SG4 predicts that a (110) slab of Ag₂BiSbSe₄ (Imma) (t_film = 14.3 Å) (remark: doubtful: it includes the strain energy of another functional's geometry) has a γ_surf of 0.32 J m-2.
MGGAC predicts that a Bi substitutional on Si (Bi(Si)) (site 1 of 3) in HP2-silicon(IV) sulfide (site fraction 1/12) (remark: doubtful) has a total magnetization of the cell of 0.370 μ_B and a largest single-site spin moment (m_max) of 0.082 μ_B.
DFT-HSE06 gives Ba2Mg6Si3 (P-62m) a calculated electronic band gap of 0.00 eV.
DFT-HSE06 gives an Au substitutional on Si (Au(Si)) in NiSi (nickel monosilicide) (Pmmn) (site fraction 1/16) a DOS within ~0.4 eV of EF of 0.149 states/eV per atom.
DFT-PBEsol gives an Au substitutional on Ni (Au(Ni)) (site 1 of 2) in Al₄Ni₂PtRu (P4/mmm) (site fraction 1/8) an energy of substitution of 1.07 eV.
r²SCAN+rVV10 predicts that a neutral O vacancy (site 2 of 3) in Sr3Mn2O7 (I4/mmm) (48-atom cell, from the pure elements) (remark: not the ground state; doubtful: it includes the strain energy of another functional's geometry) has a defect formation energy of 3.26 eV.
DFT-PBEsol gives AgAlCo₂ (P6̄m2) a V/N of 12.7 Å³ per atom.
DFT-r2SCAN gives ordered In₀.₈Al₀.₂P₀.₈Sb₀.₂ (Cm) a V/N of 26.4 Å³ per atom.
DFT-PBEsol predicts that a (110) slab of ordered Hf₀.₇₅Zr₀.₂₅C (P4/mmm) (t_film = 6.9 Å) has a DOS within ~0.2 eV of EF of 0.193 states/eV per atom.
DFT-PBEsol gives a Ga substitutional on Ge (Ga(Ge)) in CuGe₂Mg₃Sc₃ (P31m) (site fraction 1/6) a DOS within ~0.4 eV of EF of 0.436 states/eV per atom.
DFT-r2SCAN gives a (100) slab of NiSiZr (Imm2) (t_film = 3.9 Å) a DOS within ~0.2 eV of EF of 1.018 states/eV per atom.
DFT-PBEsol gives a neutral N vacancy (next to 3 Ti and 3 Zr) in HfZrTi2N4 (R-3m) (32-atom cell, from the pure elements) a defect formation energy of 3.09 eV.
DFT-r2SCAN gives Ge₂NiRuSr (F222) (remark: doubtful: the cell and its end members may not have kept one structure) an E_mix (ref. SrRu₂Ge₂ and SrNi₂Ge₂, both I4/mmm) of -6.063 meV/atom.
DFT-HSE06 gives LiN3 (R-3m) a calculated widest DOS gap near the Fermi level EF of 4.910 eV and a calculated energy separation between the highest filled and lowest empty states of 4.910 eV.
MACE-MPA-0 (machine-learned potential) gives a Ca substitutional on In (Ca(In)) in cubic indium digermanate (site fraction 1/8) an energy of substitution of -2.79 eV.
DFT-PBEsol gives a neutral missing Mn atom (v(Mn)) (site 1 of 2) in FeMn₃Ni₁₂ (Cmmm) (vs. pure elements, 32 atoms/cell) a defect formation energy of 2.18 eV.
DFT-r2SCAN gives the (010) surface of Cd4ZnS5 (Imm2) (10.2 Å film) an ionization potential (IP) of 6.19 eV.
DFT-r2SCAN predicts that neutral Zn on the La site (Zn(La)) in BaLa₂Zn₃ (P4/mmm) (supercell size: 24 atoms) has a DOS within ~0.4 eV of EF of 0.845 states/eV per atom.
DFT-r2SCAN predicts that BaI₂MgS₂Sr (I4mm) has a calculated electronic band gap of 2.75 eV.
DFT-HSE06 gives a neutral missing S atom (v(S)) (site 2 of 5) in a sheet of Mo₂S₅TeW (vs. pure elements, 27 atoms/cell) a defect formation energy of 3.19 eV.
BEEF-vdW gives InGaAl6Sb8 (Cm) a me* of 0.05 m_e.
PBEsol+SOC gives Fe₃Ir₈ (C2/m) a DOS within ~0.4 eV of EF of 1.080 states/eV per atom, a largest single-site spin moment (m_max) of 2.280 μ_B and a magnitude of the largest atomic orbital magnetic moment of 0.101 μ_B.
r²SCAN+SOC predicts that neutral Ta on the Zr site (Ta(Zr)) in a sheet of S₆TaZr₂ (supercell size: 27 atoms) (remark: doubtful: the cells may differ in a second way, such as a distortion that only some of them made, so their differences needn't come from the stated change) has a DOS within ~0.4 eV of EF of 0.278 states/eV per atom.
mBEEF gives the (100) surface of Ir2PdSi2 (P4/mbm) (14.0 Å film) a vacuum work function of 5.23 eV.